Compound  Symmetry  Case  Method  Result
Sr<sub>3</sub>Zn<sub>11</sub>  C2/m  neutral Zn vacancy (site 3 of 4), 28-atom cell  r2SCAN meta-GGA  average displacement of first-nearest-neighbor atoms away from the defect site 0.105 angstrom; maximum atomic displacement in the host lattice 0.320 angstrom
HgAsP  R3m  -  MACE-MPA-0+D3(BJ) (machine-learned potential)  ΔE<sub>f</sub> 0.1 eV atom⁻¹